Crystal & Symmetry & Theory & Softest optical mode frequency at q = 0 (negative if unstable) [1/cm] \\
\hline
Hf3NbN & Pm-3m & PET-OMat-S (machine-learned potential) & 116.8 \\
CoPtNi3Al3 & P4mm & HSE06 & 94.67 \\
MgPbSnS3 & P3m1 & PBEsol & 56.38 \\
CaNiSn & P4/nmm & PBEsol & 22.62 \\
MgIn2S4 & R-3m & rev-vdW-DF2 & 34.39 \\
CsKCa$_{2}$P$_{2}$ & P4mm & PET-OMat-S (machine-learned potential) & 46.88 \\
YAg$_{4}$In & Cmmm & PET-OMat-S (machine-learned potential) & -58.92 \\
GePb$_{3}$ & Pmmn & MACE-MPA-0 (machine-learned potential) & 20.29 \\